Calculated properties

Compound, Symmetry, System, Theory, Mean nearest-neighbour (NN) spacing [Å], Film thickness t from the outermost nuclear positions [Å], Separation of the closest pair of atoms [Å]
ordered Zr0.25Ti0.75N(1 0 0), "I4/mmm, tetragonal", 10.8 Å thick layer, r²SCAN, 2.100, 8.835, 2.034
Pt2NiCu5, R3m, "(11-20) surface, 3.9 Å film", r²SCAN, 2.447, 2.611, 2.259
RuHf2(1 1 0), "P4/mmm, tetragonal", 6.8 Å thick layer, r²SCAN, 2.758, 4.604, 2.662
Ni4Pt3(0 1 0), "Immm, orthorhombic", 8.9 Å thick layer, r²SCAN, 2.514, 7.115, 2.449